First-principles data

H2NiO2 in P-3m1, sheet, 3 layers by HSE06 hybrid DFT → electron affinity χ 1.10 eV
2H-SnS$_2$, free-standing 2D crystal, 5-layer by HSE06@PBE → electron affinity χ 5.01 eV [measured: SnS2 (P-3m1): electron affinity 4.24 eV]
Ga$_2$AlPAs$_2$(010) surface in Cm, 4.0-Å-thick slab by SCAN → electron affinity χ 3.65 eV
Cd$_3$MgZn$_2$O$_6$(10$\bar{1}$0) surface in P31m, 15.2-Å-thick slab by GGA-PBEsol → electron affinity χ 5.09 eV